formula	space group	system	theory	remark	result
Cu2ZnSnS4	I-42m	Pd substituting for Sn, 1 in 4	r2SCAN	-	lattice constant a 5.414 Å; lattice constant c 10.64 Å; mean distance from the doped site to its 4 nearest neighbours 2.345 Å; change in volume per atom -1.672 %
hexagonal ordered Ta₀.₅Nb₀.₅VN₂	#187	F(N) center (next to 3 Ta and 3 V), 1 in 16	r2SCAN	doubtful	lattice constant a 2.904 Å; lattice constant c 10.81 Å; mean distance from the doped site to its 6 nearest neighbours 2.279 Å; change in volume per atom 2.637 %
tetragonal BiBrSr₄Te₂	#139	-	HSE06	-	lattice constant a 6.666 Å; lattice constant c 13.51 Å; density 4.950 g/cm³; mean distance to the nearest neighbour 3.306 Å; shortest distance between two atoms 3.259 Å
monoclinic Mn-Co-Sn compound MnCoSn₄	#12	Fe(Co) center, 1 in 4	r2SCAN	doubtful	lattice constant a 9.191 Å; lattice constant b 11.50 Å; lattice constant c 6.509 Å; mean distance from the doped site to its 10 nearest neighbours 2.801 Å; change in volume per atom 0.355 %